## film of Fm-3m CaO(100) on Fm-3m MgO(100)
r2SCAN+rVV10 with HSE06 band edges results
valence band step from the substrate to the film: 0.789 eV
conduction band step from the substrate to the film: -0.592 eV

## InAs/AlSb on In0.75Ga0.25As(110)
HSE06 + SOC results
conduction band step from the first layer to the second layer: 0.934 eV
valence band step from the second layer to the first layer: -0.330 eV
theoretical energy gap of the first layer: 0.362 eV
theoretical energy gap of the second layer: 0.966 eV
experimental value: the interface of AlSb with InAs: conduction band offset = 1.35 eV (in size); the interface of InAs with AlSb: valence band offset = 0.11 eV (AlSb's edge is the higher, 300 K)

## Pnma Bi2S3(100) on Fd-3m Si(110)
r2SCAN+rVV10 with HSE06 band edges results
valence band step from the substrate to the film: -1.47 eV
conduction band step from the substrate to the film: -0.960 eV

## Cr(110) on C-ended Ti3AlC(001) (antiperovskite structure)
r2SCAN+rVV10 results
work of interfacial separation per unit area: 3.70 J m⁻²
effective work of adhesion min(W<sub>sep</sub>, 2γ_metal): 3.70 J m⁻²
interfacial distance: 1.68 Å

## Fm-3m Li2O(111) on P-3m1 MgAl2C2(10-11), fit 2
r2SCAN+rVV10 with HSE06 band edges results
valence band step from the substrate to the film: -3.37 eV
conduction band step from the substrate to the film: 0.773 eV

## Fm-3m MgO(100) on Cmc21 BaMgF4(010)
r2SCAN+rVV10 with HSE06 band edges results
valence band step from the substrate to the film: 4.17 eV
conduction band step from the substrate to the film: 1.40 eV

## Ca<sub>3</sub>Hf<sub>2</sub>O<sub>7</sub> (Cmc2<sub>1</sub>, no. 36)
DFT-r2SCAN results
magnetic moment: 0.00 Bohr magnetons per atom

## 1L TiS<sub>3</sub> in contact with ZrC(100)
r2SCAN+rVV10 results
rigid work of separation: 0.844 J m⁻²
interlayer distance: 2.94 Å
WF of the contact: 4.12 eV
E<sub>vac</sub>(with sheet) − E<sub>vac</sub>(without sheet): 0.803 eV

## LiNbO<sub>3</sub>(11−20)/Cr(110) interface
r2SCAN+rVV10 results
remark: this method failed a lab check: a work of adhesion's change between two substrates
work of interfacial separation per unit area: 1.99 J m⁻²
effective work of adhesion min(W<sub>sep</sub>, 2γ_metal): 1.99 J m⁻²
contact angle: 111 °

## Fm-3m KCl(100) contacted by P-3m1 TiTe<sub>2</sub>(0001)
r2SCAN+rVV10 with HSE06 band edges results
remark: this method failed a lab check: a barrier's change between two metals on one substrate
Schottky barrier to the conduction band: 4.03 eV
Schottky barrier to the valence band: 2.56 eV

## film of P4<sub>2</sub>/nmc ZrO<sub>2</sub>(100) on R-3m SrZrN<sub>2</sub>(10-14)
r2SCAN+rVV10 with HSE06 band edges results
valence band step from the substrate to the film: -2.34 eV
conduction band step from the substrate to the film: 2.21 eV

## 1L SnS in contact with Ti<sub>3</sub>C<sub>2</sub>Cl<sub>2</sub>
r2SCAN+rVV10 results
rigid work of separation: 0.257 J m⁻²
interlayer distance: 3.38 Å
WF of the contact: 4.54 eV
E<sub>vac</sub>(with sheet) − E<sub>vac</sub>(without sheet): 0.0348 eV